DFT results

Within HSEsol, dicopper oxide (Cu2O) (#224) (uniaxially strained by +3% along [111]) is found to have a calculated smallest direct gap of 1.983 eV. Experimentally, unstrained Cu2O (Pn-3m) has a band gap of 2.0 eV (bulk).